Within LAK on r²SCAN geometries, the non-dissociated screw dislocation in indium arsenide [No. 216] (Burgers vector 1/2⟨110⟩, line along ⟨110⟩, core structure: shuffle set, in the middle of a six-membered ring, dipole array with cores 21 Å apart) (remark: the same calculation in HSE06 missed its lab check; the cell has little or no gap, so it may not be converged) is found to have a highest occupied level relative to the bulk VBM (bulk band gap 0.26 eV) of 0.10 eV and an E_LUMO − E_VBM(bulk) (bulk Eg = 0.26 eV) of 0.22 eV.